Computed values

## Pb3SnO6 [R-3]
PBEsol results
elastic constant C13: 56.73 GPa
elastic constant C33: 157.1 GPa
elastic constant C44: 51.20 GPa
Poisson's ratio (Hill average): 0.294
longitudinal speed of sound in a polycrystal: 4.227 km/s
transverse speed of sound in a polycrystal: 2.284 km/s

## Rh4Al9In3 [P1]
PBEsol results
density of states within about 0.4 eV of the Fermi level: 0.316 states/eV per atom
energy of mixing from RhIn3 and RhAl3 in the Pnma structure: 71.51 meV/atom

## Ga5PAs3Sb [Cm], (010) surface, 4.0 Å film
HISS+SOC results
ionization energy: 5.83 eV

## Ge3SSe5 [No. 157]
r2SCAN+D3(BJ) results
density: 5.328 g/cm³
mean distance to the nearest neighbour: 2.492 Å
lattice constant a: 6.172 Å
mean distance from Ge to its 6 nearest neighbours: 2.529 Å

## Ga2P4Sr3 [No. 15]
SCAN+rVV10 results
remark: doubtful: it includes the strain energy of another functional's geometry
formation energy: -1.02 eV/atom

## As2O3 [No. 5], 2D form, 1 layer
HSE06+D3 results
electron affinity: 1.36 eV

## Ag8Ba3Ga3 [No. 2], neutral vacancy on the barium sublattice (18-fold site), 28-atom cell
PBEsol results
density of states within about 0.4 eV of the Fermi level: 0.454 states/eV per atom

## CuF3, 2D form
HSE06 results
electron affinity: 7.94 eV

## RuNiAl12 [Amm2], neutral Al vacancy (next to 9 Al and 2 Ni), 28-atom cell
r²SCAN results
mean outward shift of the defect site's first shell of neighbours: -0.061 Å
largest shift of a host atom: 0.295 Å

## Te8TiWZr2 [No. 12], 2D form, 1 layer
HSE06 results
density of states within about 0.2 eV of the Fermi level: 0.520 states/eV per atom

## (010) CuHgO2 surface [No. 12], 4.5 Å film
PBEsol+DMFT results
largest lasting moment of a d shell in the paramagnet: 0.027 μB
largest instantaneous moment of a d shell: 0.839 μB
mass enhancement of the quasiparticles: 1.008

## A15 AlMo3 [No. 223], tungsten at the aluminum position, 1 in 8
r2SCAN-L results
substitution energy: 1.77 eV

## (010) Ga2La3Rh4 surface [No. 12], 6.3 Å film
PBEsol results
surface energy: 1.29 J/m2

## CCa2GaNi2 [No. 71], neutral calcium self-interstitial, 24-atom cell
r2SCAN+rVV10 results
density of states within about 0.4 eV of the Fermi level: 0.417 states/eV per atom

## FePTi [No. 189]
mBEEF results
volume: 11.9 Å³/atom

## ordered Zr0.5Ti0.5S2 [No. 2]
PBE0 results
computed band gap: 1.76 eV